DFT (PBE) predicts that CrMn2Fe3Ge2 in R3m, #160 has a largest single-site spin moment (m_max) of 2.650 Bohr magnetons.
LAK predicts that Bi2TiFeO6 in Amm2 has a largest single-site spin moment (m_max) of 3.622 Bohr magnetons.
AM05 gives HgMnS2 in Cm, #8 a largest single-site spin moment (m_max) of 4.181 Bohr magnetons.
DFT (r2SCAN) predicts that Pb2FeV2O8 in P21/m, #11 has a largest single-site spin moment (m_max) of 3.600 Bohr magnetons.
DFT (r2SCAN) predicts that Pb3VO4F3 in R3 has a largest single-site spin moment (m_max) of 0.000 Bohr magnetons.
DFT-LDA gives cubic perovskite EuNbO3 a largest single-site spin moment (m_max) of 6.739 Bohr magnetons.
DFT (r2SCAN) gives CsKMnF6 in F-43m, #216 a largest single-site spin moment (m_max) of 2.777 Bohr magnetons.
DFT (r2SCAN) predicts that NiVO3F2 in Cmcm, #63 has a largest single-site spin moment (m_max) of 1.850 Bohr magnetons.